{"formula": "W4V2C3N3", "sg": "No. 156", "xc": "r²SCAN+D3(BJ)-ATM+SOC", "formation energy from the elements [eV/atom]": -0.5}
{"formula": "ordered Ta0.5Nb0.5Co2", "sg": "No. 164", "case": "P-3m1 site ordering, fraction of unlike pairs = 38%", "xc": "HSE06", "magnetization M [μB/atom]": 1.5}
{"formula": "Ti-Fe-Al compound Ti6Fe5Al", "sg": "No. 71", "xc": "LDA", "density of electronic states g(E) within roughly 0.4 eV on either side of the Fermi level [states/eV per atom]": 0.902}
{"formula": "Ti3B2O", "sg": "No. 71", "xc": "r²SCAN-L", "calculated bandgap energy [eV]": 0.0}
{"formula": "ordered Ba0.5Sr0.5In2O4", "sg": "No. 1", "xc": "MACE-MPA-0 (machine-learned potential)", "V/N [Å^3/atom]": 17}
{"formula": "Mg2SiTe4", "sg": "No. 121", "xc": "HSE06", "V/N [Å^3/atom]": 35}
{"formula": "Ba2PtIrSb2", "sg": "P-6m2", "xc": "LDA", "minimum optical phonon frequency ω_min at the Γ point (imaginary modes negative) [cm^-1]": 48.05}
{"formula": "Ti-Ni-Pt compound TiNi4Pt5", "sg": "No. 123", "xc": "PBEsol", "density of electronic states g(E) within roughly 0.2 eV on either side of the Fermi level [states/eV per atom]": 1.399, "electron spin polarization in an energy window around E_F [%]": -31.10, "maximum local spin moment [μ_B]": 0.653}
{"formula": "Ti6C", "sg": "P-31m", "xc": "HSE06", "bulk modulus B_0 [GPa]": 143}
{"formula": "HfSiC2", "sg": "No. 160", "xc": "r²SCAN", "formation energy from the elements [eV/atom]": -0.2}
{"formula": "nickel silicide (Ni3Si)", "sg": "No. 225", "xc": "r²SCAN", "density [g/cm3]": 8.078, "⟨d_NN⟩ [Å]": 2.389, "lattice constant a [Å]": 5.516, "average distance from the Ni site to its 8 nearest neighbors [Å]": 2.389, "observed": "Ni3Si (cubic, Pm-3m): density 7.9 g/cm³"}
{"formula": "manganese carbide (Mn2C)", "sg": "No. 58", "case": "up-up-down-down antiferromagnetic order", "xc": "r²SCAN", "magnetization M [μB/atom]": 0.0}
{"formula": "HgHO", "sg": "No. 12", "xc": "rev-vdW-DF2", "formation energy from the elements [eV/atom]": -0.1}
{"formula": "barium lanthanum cobalt oxide (Ba2LaCoO6)", "sg": "No. 225", "case": "+2% equibiaxial strain in (001), other strain components zero", "xc": "r²SCAN", "remark": "doubtful", "strain energy E_s [meV/atom]": 11.03}
{"formula": "potassium yttrium iron chloride (KYFeCl6)", "sg": "No. 149", "xc": "r²SCAN", "maximum local spin moment [μ_B]": 3.611}
{"formula": "Pd-Au compound Pd7Au2", "sg": "No. 162", "xc": "EAM (force field)", "single-crystal elastic constant C44 [GPa]": 36.27, "Poisson's ratio (Voigt–Reuss–Hill average)": 0.395, "polycrystalline P-wave velocity [km s⁻¹]": 4.152, "aggregate shear-wave velocity V_S [km s⁻¹]": 1.730, "Θ_D (elastic) [K]": 235.1}